Calculated properties

scandium at the (11-21)[1-100] symmetric tilt grain boundary in hcp ruthenium, one impurity atom per 0.84 nm² / DFT-PBEsol (remark: only its sign in r2SCAN was checked against measurements) / Rice-Wang change in work of separation per solute atom, solute left in its as-cleaved position (negative if embrittling): -1.21 eV
zirconia in Pca21, Si-for-O substitution (SiO), 4a site, nearest neighbours 3 Zr + 1 O, d_avg = 2.23 Å / DFT-r2SCAN / number of unpaired electrons in the +4 charge state: 0.0 / number of unpaired electrons in the +2 charge state: 0.0 / number of unpaired electrons in the +1 charge state: 1 / number of unpaired electrons in the 0 charge state: 0.0 / number of unpaired electrons in the -2 charge state: 0.0 / on-site magnetic moment of Si in the +1 charge state, integrated over the PAW sphere: 0.08 μ_B
gas-phase electron-impact dissociative ionization AuI + e⁻ → Au⁺ + I + 2e⁻ / r²SCAN-D4//ωB97X-D3(BJ) (remark: not checked against measurements; includes a large, rough spin-orbit shift) / thermodynamic threshold energy at 0 K: 12.04 eV
unsupported (100) nanosheet comprising 6 cationic layers of antipolar Pbca-Hf0.5Zr0.5O2, indexed on a 10.0 × 5.2 × 5.1 Å cell, Hf and Zr in alternate planes, in-plane lattice relaxed, with areas as cut, bare / r²SCAN+rVV10 (remark: not checked against measurements) / surface energy γ (mean of both faces): 2.22 J/m² / relative energy ΔE referenced to monoclinic P21/c bulk: 633.6 meV per cation / bulk energy difference ΔE, parent phase minus monoclinic (P21/c) phase: 21.6 meV per cation / vacuum-level difference ΔE_vac between the two sides (absolute value): 0.00 eV
α-alumina in R-3c, C in an interstitial position (C_i), spin magnetic moments of 1 and 0 μB in charge states +1 and 0, respectively, metastable in charge state 0 / HSE06 + one-dimensional multiphonon theory (remark: one charge is never the lowest (negative U); one vibration describes it poorly; other routes probably dominate; depends on where the coupling is taken; such values missed their lab check badly, and real capture can be far faster) / direct NMP electron capture cross section, 300 K, charge state +1: 3.7e-15 cm² / direct NMP electron capture cross section, 150 K, charge state +1: 6.8e-15 cm² / direct NMP electron capture cross section, 450 K, charge state +1: 3.2e-15 cm² / direct multiphonon rate coefficient for electron capture at T = 300 K into the defect with initial charge q = +1: 7.1e-08 cm³/s / Ea of the electron capture cross section around 300 K, defect initially in charge state +1: -0.02 eV
gas-phase dissociative electron attachment e⁻ + AlH3(OMe2) → AlH2(OMe2)⁻ (as loosely held pieces) + H / PBE0-D3(BJ)//ωB97X-D3(BJ) (remark: not checked against measurements) / thermodynamic threshold energy at 0 K: 3.10 eV
adsorbed CH3CH2CH2CH3 on the silicon-terminated (210) surface of TiSi (indexed with b < c < a) / r²SCAN+rVV10//rev-vdW-DF2 (remark: the same calculation in rev-vdW-DF2 missed its lab check) / ΔE_ads (negative for stable adsorption): -0.52 eV / formation energy relative to CH4(g) and H2(g): 1.69 eV
amorphous HfO2 between TiN(001) electrodes with 5.2 more O per nm², Ti atom (bonded to 6 N at 1.74 to 2.55 Å; bonded to the added N; 0.3 Å outside the electrode's outer plane) at N on O's site (2.1 Å into the amorphous HfO2 from the electrode's outer plane) in a stack / r²SCAN ΔSCF (remark: atoms' shifts narrowly missed their lab check; one small model of the interface; the stack has a lower, rebuilt form) / Ti 2p3/2 binding energy relative to the Fermi level, calibrated to one measured line: 455.15 eV / ΔEB(Ti 2p) relative to the electrode-interior average without the defect: 0.09 eV
reaction Si(CH3)(OC(CH3)(CHC(CH3)(O)))* → acac* + SiCH3* on Mo(110), acac: acetylacetonate / optB88-vdW//rev-vdW-DF2 (remark: the same calculation in rev-vdW-DF2 missed its lab check) / activation energy from the adsorbed reactant: 0.02 eV
Sb monomer on Cu(100) / transition-state theory on RPBE with r²SCAN+rVV10's prefactor (remark: the same calculation in r2SCAN+rVV10 missed its lab check on barriers) / adatom hop rate per path along the easy diffusion direction at 25 °C: 54 s⁻¹ / adatom hop rate per path along the easy diffusion direction at 100 °C: 7600 s⁻¹ / adatom hop rate per path along the easy diffusion direction at 250 °C: 2.1e+06 s⁻¹ / adatom hop rate per path along the easy diffusion direction at 400 °C: 4.8e+07 s⁻¹
α-cristobalite SiO2 (101) with silanol number αOH = 4.9 nm⁻² (single silanols), N atom (in C6H18HfN3OZn; bonded to 2 C and Hf; one of 2 alike) of the adsorbed product of the step Zn-O-H* + Hf(NMe2)4 → Zn-O-Hf(NMe2)3* + HNMe2 (earlier: ZnMe2 binds at O-H and loses Me as CH4, then H2O replaces the grafted group's Me with OH, releasing CH4), θ = 0.61 nm⁻² / HSE06 ΔSCF on r²SCAN+rVV10 geometries (remark: its lab check passed, but had no case like this; the product may have lower forms) / N 1s XPS peak position on a binding-energy scale zeroed at the adsorbate-free surface's vacuum level and calibrated with one measured line: 403.71 eV
gaseous GaCl(OH2), name: aquachlorogallium / ωB97M-V//ωB97X-D3(BJ) / contribution of gallium 4s atomic orbitals to the molecular orbital that loses an electron on vertical ionization: 46 % / contribution of chlorine 3p atomic orbitals to the molecular orbital that loses an electron on vertical ionization: 36 % / contribution of gallium 4p atomic orbitals to the molecular orbital that loses an electron on vertical ionization: 12 % / root-mean-square (RMS) radius of the orbital from which the electron is removed in vertical ionization: 1.9 Å
amorphous HfO2 with 6.7 OH/nm², tetrakis(ethylmethylamido)hafnium adsorbed on a full inhibitor layer of acetic acid (bound by AcOH + OH* → C2H3O2* + H2O; 6.7 per nm²), less one molecule per cell,, 1.19 nm² of surface per supercell / HSE06-D3(BJ)//r²SCAN+rVV10 (remark: not checked against measurements; crowded by its periodic images; one patch of a glass that a learned potential made) / non-dissociative adsorption energy (negative if bound): -0.86 eV
β-Ga2O3 in C2/m, vacancy of Ga, on the Ga site with 4 O neighbours at a mean 1.84 Å, net spin 2 μB at charge +1 and 1 μB at charge 0 / DFT-r2SCAN (remark: the same atoms are lower as another defect; one charge is never the lowest (negative U); the spin is unsure; such energies were too low in their lab check) / vertical emission energy for radiative capture of an electron by the defect in charge state +1: 1.18 eV
t-HfO2:Sr (P42/nmc) with 6.25% Sr on the cation sublattice and 3.12% charge-compensating V_O on the O sublattice, epitaxially strained to the (001) plane of the polar phase at 0% biaxial strain, in its own lowest-energy orientation, single Hf30Sr2O62 SQS / r²SCAN+rVV10 (remark: this method missed its lab check; the tetragonal cell is distorted, and is tetragonal only on average) / one third of the trace of the static dielectric tensor at fixed strain: 26.1 / static εzz at fixed strain, z along the film normal and the fourfold axis normal to z: 27.6 / smallest principal value of εr^S (static): 22.8 / intermediate principal clamped static permittivity ε^S: 27.0 / largest principal static relative permittivity ε^S: 28.6
the aqueous oxidation of the Si-H bond of Si(OSiH3)3-H (a cluster model of silicon's native oxide) by H2O2 with F⁻, 3 further explicit waters, etchant at 1 mol/L, its parts already together, multistep oxidation / PBE0-D3(BJ)/SMD//B3LYP-D4 (remark: this method missed its lab check) / complexation free energy at 25 °C (reactant complex minus separated reactants): 33.4 kJ/mol / relative Gibbs energy of TS1 (Si-O bond forming and H transfer, 25 °C, separated reactants taken as zero): 59.2 kJ/mol / Gibbs energy of the addition intermediate at 25 °C measured from the isolated reactants: 51.5 kJ/mol / Gibbs energy of the second transition state relative to the separated reactants (H-O forms, Si-H breaks, O-O breaks and 2 H transfers, 25 °C): 89.3 kJ/mol / ΔGPC relative to isolated reactants (T = 25 °C): -423.4 kJ/mol